Calculated properties

At the MACE-MPA-0 (machine-learned potential) level, a neutral C vacancy in HfC (space group I4/mmm) (under +0.5% of biaxial strain in the (001) plane, 32-atom cell, Hf-rich) shows a defect formation enthalpy ΔHf of -0.57 eV. According to DFT (PBE), a neutral Ba vacancy in CsBaSb4 (space group Pm) (36-atom cell, from the pure elements) has a defect formation enthalpy ΔHf of 3.23 eV. At the r2SCAN+rVV10 level, a neutral W_Ni center in wolframite nickel tungstate (24-atom supercell, elemental reference states) (remark: not the ground state) shows a defect formation enthalpy ΔHf of 1.26 eV. According to PET-OMat-S (machine-learned potential), a neutral V_Mo center (site 3 of 3) in Mo3ReTe8 (space group Pmm2) (24-atom supercell, elemental reference states) (remark: doubtful: it includes the strain energy of another functional's geometry) has a defect formation enthalpy ΔHf of 2.72 eV.